First-principles data

Task: estimate the PET-OMat-S+D3(BJ) (machine-learned potential) result for C22H12S4 (space group P-1).
Answer: enthalpy of formation 0.02 eV atom⁻¹

Q: What does DFT-HSE06 give for Cs2NiBrCl5 (space group I4mm)?
A: The enthalpy of formation is -1.25 eV atom⁻¹.

Q: What does PET-MAD-S 1.6 (machine-learned potential) give for AgIn3Sb2Te2 (space group P-4m2)?
A: The enthalpy of formation is -0.30 eV atom⁻¹.

Task: estimate the PET-MAD-S 1.6 (machine-learned potential) result for Hg2Cd2S2TeSe (space group P4/mmm).
Answer: enthalpy of formation -0.30 eV atom⁻¹

Task: estimate the DFT-r2SCAN result for PdPt3Si4 (space group P-1).
Answer: enthalpy of formation -0.66 eV atom⁻¹

Task: estimate the DFT-HSE06 result for α-Li6UO6.
Answer: enthalpy of formation -2.56 eV atom⁻¹

Q: What does r2SCAN+SOC give for Fr3HCl2 (space group P-3m1)?
A: The enthalpy of formation is -1.51 eV atom⁻¹.

Task: estimate the PET-OMat-S (machine-learned potential) result for UPdSn (space group P63/mmc).
Answer: enthalpy of formation -0.40 eV atom⁻¹

Q: What does DFT-HSE06 give for In5AlAs4Sb2 (space group P3m1)?
A: The enthalpy of formation is -0.31 eV atom⁻¹.

Q: What does DFT-HSE06 give for Zn3Cu3S5Se (space group P1) (remark: doubtful: it includes the strain energy of another functional's geometry)?
A: The enthalpy of formation is -0.43 eV atom⁻¹.

Task: estimate the DFT-r2SCAN result for Zn6InO8 (space group Fm-3m).
Answer: enthalpy of formation -1.30 eV atom⁻¹

Task: estimate the AM05 result for Y2Ni3InGe4 (space group P-4m2) (remark: doubtful: it includes the strain energy of another functional's geometry).
Answer: enthalpy of formation -0.64 eV atom⁻¹

Task: estimate the PET-OMat-S (machine-learned potential) result for TiMnRh2 (space group P4/mmm) (remark: not the ground state).
Answer: enthalpy of formation -0.56 eV atom⁻¹

Task: estimate the DFT (LDA) result for MoNbCo2Si4 (space group P-4m2) (remark: doubtful: it includes the strain energy of another functional's geometry).
Answer: enthalpy of formation -0.35 eV atom⁻¹

Q: What does DFT (LDA) give for Sb2SO6 (space group Ccce) (remark: doubtful: it includes the strain energy of another functional's geometry)?
A: The enthalpy of formation is -1.50 eV atom⁻¹.

Task: estimate the DFT-r2SCAN result for Hf2VS4Te2 (space group P3m1) (remark: doubtful: it includes the strain energy of another functional's geometry).
Answer: enthalpy of formation -1.30 eV atom⁻¹

Q: What does PBEsol+D3(BJ)-ATM give for MoPt4 (space group I4/mmm)?
A: The enthalpy of formation is -0.22 eV atom⁻¹.

Task: estimate the DFT (LDA) result for AuAs3O6 (space group P2/m) (remark: doubtful: it includes the strain energy of another functional's geometry).
Answer: enthalpy of formation -0.86 eV atom⁻¹

Q: What does PET-OMat-S (machine-learned potential) give for Cu6Al (space group R-3)?
A: The enthalpy of formation is -0.04 eV atom⁻¹.

Q: What does RPA@r2SCAN give for NbMo (space group Cmmm)?
A: The enthalpy of formation is -0.08 eV atom⁻¹.

Task: estimate the BEEF-vdW result for Sr2RuCuZn6 (space group C2/m) (remark: doubtful: it includes the strain energy of another functional's geometry).
Answer: enthalpy of formation -0.15 eV atom⁻¹

Q: What does DFT-PBEsol give for Sr2IrO4 (space group P2/m)?
A: The enthalpy of formation is -1.89 eV atom⁻¹.

Task: estimate the WC result for Sr2TeSe2 (space group I4/mmm) (remark: doubtful: it includes the strain energy of another functional's geometry).
Answer: enthalpy of formation -1.54 eV atom⁻¹

Q: What does DFT-r2SCAN give for Cu3AlTe4 (space group I-42m)?
A: The enthalpy of formation is -0.25 eV atom⁻¹.